First-principles data

Crystal	Symmetry	Functional	Near-Fermi-level density of states (DOS, window half-width ≈ 0.4 eV) [states/eV per atom]
Ca3Sc3ZnS8	No. 166	DFT (PBEsol)	0.236